{"compound": "MgCdCo2Ni2In2", "space_group": "P-4m2", "system": "at 4 GPa", "method": "LDA", "N(E) within ~0.2 eV of EF [states/eV per atom]": 0.522, "highest spin magnetic moment among all atomic sites [μ_B]": 0.000, "DOS spin polarization near EF [%]": 7.03}
{"compound": "Si2H2Cl4", "space_group": "P21/c", "system": "at 3 GPa", "method": "r2SCAN+D3(BJ)", "atomic volume [Å3/atom]": 18.8}